Calculated properties

Crystal  Space group  System  Method  Remark  Result
bare Ge(100)-p(2x2) slab with buckled dimers compared with an amorphous SiO2 slab terminated by 4.1 OH per nm²  -  initial uptake of SnCl4 with no inhibitor, precursor partial pressure 10 Pa  transition-state theory on HSE06-D3(BJ)//r²SCAN+rVV10 (no better than guessing on published processes)  r2SCAN+rVV10 missed its lab check on sticking probabilities; first steps on ideal surfaces, not a film's selectivity; one patch of a glass that a learned potential made; the slab has a lower form; this approach missed its lab check on selectivity; uptake on SiO2 may be too low; uptake on bare Ge may be too high  number of orders of magnitude by which the uptake rate on bare Ge exceeds that on SiO2 at 250 °C 4.6; number of orders of magnitude by which the uptake rate on bare Ge exceeds that on SiO2 at 400 °C 4.5; number of orders of magnitude by which the uptake rate on bare Ge exceeds that on SiO2 at 550 °C 4.4
Hf2Si  I4/mcm  Hf-Si divacancy  RPBE  not checked against measurements  pair binding energy (energy released on pairing) for Si vacancy and Hf vacancy 0.50 eV
boron nitride (BN)  F-43m  interstitial Zn atom (Zn_i), at the lowest point of the migration energy curve  r²SCAN  a rival form or path lies close; not checked against measurements  min eig(P_ij), elastic dipole tensor, q = +2, E_F − E_VBM = 0 (positive for expansion) 30.9 eV; intermediate principal double-force moment of the defect (elastic dipole, positive = expansive), charge +2, Fermi level at the top of the valence band 42.2 eV; largest eigenvalue of the defect force-dipole tensor at charge +2, with the Fermi level at the valence band edge (positive when the defect expands the lattice) 43.9 eV
gallium nitride (GaN)  -  substitutional Li on the Ga site (LiGa), charge -1, spin 1/2, about C3v symmetry, nucleus: Ga with 4 N at 1.88 to 1.97 Å, 3.87 Å from the atom with the most spin, mean of 6 alike  DD-PBE0 on HSE06 geometries  -  ⁶⁹Ga quadrupole coupling constant -21.1 MHz; ∫(ρ↑ − ρ↓) dV over the atom's Voronoi cell -0.001 electrons
amorphous In-Ga-Zn-O (In:Ga:Zn = 4:1:1)  -  O atom (bonded to 4 In; to 3 In and 1 Zn without the defect; 2.35 Å from the defect) at an O vacancy holding one H (charge -1; as H on metal; the missing O was bonded to 3 In and 1 Zn; nearest metals Ga at 1.7 Å, In at 1.7 Å, In at 2.5 Å, In at 2.9 Å and Zn at 3.2 Å)  HSE06 on r²SCAN geometries  such values missed their lab check; a learned potential made the glass; metals trap two of the electrons, and in HSE06 such forms are almost never as stable as charge +1  oxygen-17 quadrupolar coupling C_Q -2.36 MHz
4H-SiC (space group P6₃mc) in which B replaces 2.78% of the Si atoms (1.3×10²¹ cm⁻³)  -  periodically repeated neutral dopants, h site coordinated by 4 C, r2SCAN lattice constants of the pristine host, site symmetry 3m, no SOC  LAK on r²SCAN geometries  not checked against measurements; another form is close in energy, and other methods may prefer it  Fermi level position below the VBM in a rigid-band model of the undoped host with the same number of holes 0.200 eV; rigid-band DOS at E_F of the host at the same p-type carrier concentration 1e+22 per eV per cm³
gas-phase association complex of WCl5 and cyclo-(NHSiH2NHSiH2) preceding formation of W(NHSiH2NHSiH2Cl)Cl4  -  doublet; second reactant: a molecular model of a silazane ring of two Si; surface modeled: silicon nitride  ωB97M-V//ωB97X-D3(BJ)  not checked against measurements; a structure keeps a stray imaginary mode; strong spin-orbit coupling is left out  ΔH(298 K) relative to separated reactants -106.1 kJ mol⁻¹
Si(100)-(2×1):H with one H per dimer atom  -  reaction Si-H* + HfI4 → Si-HfI3* + HI, A = 1.18 nm², P = 10 Pa  transition-state theory on r²SCAN+rVV10  this method missed its lab check on sticking probabilities; with estimated vibrations  log10 of the net rate per site in s⁻¹ at 150 °C, ignoring competing reactions -17.3; log10 of the net rate per site in s⁻¹ at 250 °C, ignoring competing reactions -14.3; log10 of the net rate per site in s⁻¹ at 350 °C, ignoring competing reactions -12.3; log10 of the net rate per site in s⁻¹ at 450 °C, ignoring competing reactions -10.7
amorphous SiO2 with 2.1 OSiMe3 and 2.1 OH per nm²  -  surface C atom (bonded to 3 H, and to C of the adsorbate; 0.3 Å below the adsorbate-free surface's top heavy atom) beside reacted acetic acid (turned into C3H7O2 (with CH3 from the slab, on Si)), coverage 0.69 per nm²  HSE06 ΔSCF on r²SCAN+rVV10 geometries  its lab check passed, but had no case like this; one small patch, and a learned potential made the glass; the surface is metastable, as it has a lower form; other products may be lower  C 1s BE (vs. E_vac of the adsorbate-free surface, one-point calibration to experiment) 289.56 eV
gas-phase reaction SiMeCl3 + NH3 → SiMeCl2(NH2) + HCl  -  -  CCSD(T)//PBE0-D3(BJ)  -  reaction enthalpy at 298 K 24.5 kJ mol⁻¹
m-zirconium dioxide  -  substitutional Tc on the Zr site (TcZr), lowest-energy structure taken separately for each charge  DD-r²SCAN  the supercell may bias an open shell's anisotropy; not checked against measurements  min eig(P_ij), elastic dipole tensor, q = +1, E_F − E_VBM = 0 (positive for expansion) -11.6 eV; intermediate principal double-force moment of the defect (elastic dipole, positive = expansive), charge +1, Fermi level at the top of the valence band -9.0 eV; largest eigenvalue of the defect force-dipole tensor at charge +1, with the Fermi level at the valence band edge (positive when the defect expands the lattice) -6.0 eV
elementary step CH3CH* + * → CH3* + CH* on Ru(10-15)  -  -  rev-vdW-DF2  this method missed its lab check  forward barrier E_a,fwd, referenced to the adsorbed reactant 0.88 eV
interstitial H in a-InGaZnO4 cooled at a rate of 3 K ps⁻¹  -  q = -1, O–H group with O–Zn = 2.07 Å, O–In = 2.22, 2.29 Å, H···O = 2.13 Å to the next O  r²SCAN  a learned potential made the glass; this method's wavenumbers just missed their lab check  harmonic ν(O-H) 3582 cm^-1; bond length d(O-H) 0.975 Å; Bader charge on H 0.57 e
adsorbed MoCl on Mo(110) with preadsorbed Cl at 7.1 atoms/nm²  -  A = 1.12 nm²  optB88-vdW//rev-vdW-DF2  the same calculation in rev-vdW-DF2 missed its lab check on clean surfaces  formation energy with Mo(s), HCl(g) and H2(g) as reference states 0.17 eV; ΔΔE_ads vs. clean surface (positive = weaker binding) 1.04 eV
amorphous In-Ga-Zn-O (In:Ga:Zn = 2:1:2)  -  Zn atom (bonded to 4 O; 3.43 Å from the defect) at an O vacancy holding one H (charge -1; as H on metal; the missing O was bonded to 1 In, 1 Ga and 1 Zn; nearest metals Ga at 1.8 Å, Zn at 2.0 Å, In at 2.5 Å, Zn at 3.0 Å and Zn at 3.3 Å)  HSE06 on r²SCAN geometries  such values missed their lab check; a learned potential made the glass; it may ionize in a larger cell; metals trap two of the electrons, and in HSE06 such forms are almost never as stable as charge +1; includes a lasting rearrangement of the glass  ⁶⁷Zn NMR quadrupolar coupling parameter C_Q 15.5 MHz
defect-free O site near the all-amorphous interface of SiO2 on InGaZnO4, atomistic model 2  -  2.3 Å into the amorphous InGaZnO4 from interface 1, total charge +1, reaction: O-H → H on another O, sought towards the channel's middle  HSE06 + transition-state theory with a kT/h prefactor  one path at one site in one model; not checked against measurements  log10 k_f (k_f in s⁻¹, ZPE-corrected) at 125 °C -2.7; log10 k_f (k_f in s⁻¹, ZPE-corrected) at 400 °C 3.9; base-10 logarithm of the reverse rate constant (s⁻¹) including zero-point energy at 125 °C 6.4; base-10 logarithm of the reverse rate constant (s⁻¹) including zero-point energy at 400 °C 9.3
hydroxylated α-Al2O3(0001) surface with 15.3 bridging OH groups per nm²  -  C atom (in a molecule with no bond to the surface; bonded to H and 2 O) of intact adsorbed HCOOH, surface coverage 0.73 nm⁻²  HSE06 ΔSCF on r²SCAN+rVV10 geometries  not checked against measurements; less sure, as electrons probably drifted into a level that the hole pulls down  C 1s core-electron binding energy shift (ΔCEBE) from C attached to H and 2 O in gaseous HCOOH -2.08 eV
aqueous species Co(NH3)3(OH)⁺  -  tetrahedral, quartet  B3LYP-D4/C-PCM with 12 explicit outer waters  -  average Co–NH3 bond length 2.058 Å; ⟨r(Co–O_OH)⟩ 1.948 Å; n_HB donated to outer-shell waters 7; number of hydrogen bonds accepted from outer-sphere water molecules 2
fluorinated β-Ga2O3 (010) surface with an F coverage of 11.6 nm⁻²  -  reaction Ga* + 3 F* + 3 Si(CH3)3(OCH3)(g) → Ga vacancy + Ga(OCH3)3(g) + 3 SiF(CH3)3(g) at a top Ga atom (originally bonded to 3 F and 2 O), cell area 1.37 nm²  RPBE//r²SCAN+rVV10  r2SCAN+rVV10 missed its lab check on which materials etch; the surface is metastable, as it has a lower form  energy of the overall reaction per atom removed 1.34 eV
iridium (Ir)  Fm-3m  cleavage fracture on (311) planes, cleaved between atomic layers spaced 1.16 Å apart  RPBE on rescaled r²SCAN geometries  not checked against measurements  ideal work of separation to form two surfaces relaxed with (1×1) periodicity 5.24 J m-2; unrelaxed cleavage energy (total for both faces) 5.64 J m-2; ideal cleavage strength (rigid separation, estimated at the opening where the r2SCAN stress peaks) 36.5 GPa
the reaction AlH(CH3CH(CH3)O)* → AlH* + CH3CH(CH3)O* on Al-terminated γ-TiAl(110)  -  -  optB88-vdW//rev-vdW-DF2  the same calculation in rev-vdW-DF2 missed its lab check  forward barrier E_a,fwd, referenced to the adsorbed reactant 0.54 eV
a-InZnO (In:Zn = 1:5)  -  O atom (neighbours Zn at 1.93 Å (which has 4 O), Zn at 1.97 Å (4 O), In at 2.08 Å (5 O)), defect-free, melt-quenched sample 1  HSE06 ΔSCF on r²SCAN geometries  not checked against measurements; a learned potential made the glass  XPS chemical shift ΔE_b of the O 1s level relative to its mean in the defect-free film -0.31 eV
gas-phase reaction HN(CH3)2 + cyclo[OSiH2OSiH2] → CH3N(CH3)SiH2OSiH2OH  -  second reactant: a molecular model of a siloxane ring of two Si; surface modeled: silica  ωB97X-D3(BJ)  -  product Hirshfeld net charge on the reaction-site Si 0.43 e
two-atom system of uncharged Xe and W in free space  -  for the lowest state found, signed by the polarity of the tungsten end  scalar-relativistic r²SCAN  -  dipole moment at R = 0.4 Å 1.02 D; dipole moment at R = 0.45 Å 2.67 D; dipole moment at R = 0.5 Å 3.28 D; dipole moment at R = 0.6 Å -1.60 D; dipole moment at R = 0.7 Å -5.88 D; dipole moment at R = 0.8 Å -5.37 D
lutetium monosilicide (LuSi)  Cmcm  -  r²SCAN + Boltzmann transport  this method missed its lab check  electron-phonon resistivity at 673 K along [100] 125 μΩ cm; phonon-limited electrical resistivity along b at 673 K 75.6 μΩ cm; electrical resistivity due to phonon scattering at 673 K, current along c 22.6 μΩ cm; orientationally averaged phonon-limited resistivity at 673 K 45.8 μΩ cm
gas-phase dissociative electron attachment e⁻ + Ta(NtBu)(NEt2)3 → Ta(NEt2)3⁻ + NtBu  -  -  B2GP-PLYP-D3(BJ)//ωB97X-D3(BJ)  not checked against measurements; the double hybrid and the other functionals disagree; spin-contaminated; an electronic state is unsure  thermodynamic threshold (T = 0 K) 7.07 eV
amorphous In-Ga-Zn oxide (In:Ga:Zn = 10:1:1)  -  In atom (neighbours O at 2.05, 2.05, 2.11, 2.28 and 2.31 Å; nearest metal Zn at 3.06 Å; 2.58 Å from the defect) at an O vacancy (charge +2; the missing O was bonded to 2 In and 1 Zn; nearest metals In at 2.1 Å, Zn at 2.2 Å, In at 2.6 Å, In at 3.3 Å and In at 3.4 Å)  HSE06 ΔSCF on r²SCAN geometries  not checked against measurements; a learned potential made the glass; without the cell's charged background, about 0.2 eV higher per unit of positive charge  XPS chemical shift ΔE_b of the In 3d level relative to its mean in the defect-free film 0.21 eV
4H-SiC  P63mc  vanadium (V, which isn't a vacancy) on Si's site, on the quasi-cubic site of Si, net spin 0 μB at charge +1 and 1 μB at charge 0  r²SCAN  this method missed its lab check  (+1/0) thermodynamic transition level above the valence band edge 0.98 eV; (+1/0) thermodynamic transition level below the conduction band edge 1.63 eV
OH(ads) on CoAl(110), mixed Al–Co termination  -  A = 0.91 nm²  rev-vdW-DF2  the surface itself rearranges; lies above a mixture of thinner and denser layers in rev-vdW-DF2  WF at 11.0 per nm² 2.65 eV; average net Bader charge on each adsorbate at 11.0 nm^-2 -0.84 e
Sc-doped monoclinic Hf0.5Zr0.5O2 (P21/c) with Sc on 6.25% of cation sites and charge-compensating vacancies on 1.56% of O sites  -  fully relaxed Hf15Zr15Sc2O63 supercell, one special quasi-random structure  r²SCAN+rVV10  -  average QTAIM atomic charge of Sc 2.11 e; average QTAIM atomic charge of Hf 2.72 e; average QTAIM atomic charge of Zr 2.68 e; average QTAIM atomic charge of O -1.35 e
homogeneous gas reaction AlH(CH3)2 + SiH2 → AlH(SiH2CH3)(CH3) (bond insertion)  -  -  PBE0-D3(BJ)//ωB97X-D3(BJ)  -  enthalpy of reaction at 298 K -239.5 kJ mol⁻¹
amorphous In-Ga-Zn-O (In:Ga:Zn = 4:2:3)  -  24 Zn atoms, defect-free, melt-quenched sample 3  r²SCAN  not checked against measurements; a learned potential made the glass  average initial-state chemical shift in Zn 1s binding energy for the 19 sites that are 4-fold coordinated by oxygen, referenced to the mean over all zinc sites -0.07 eV; average initial-state chemical shift in Zn 1s binding energy for the 3 sites that are 5-fold coordinated by oxygen, referenced to the mean over all zinc sites 0.04 eV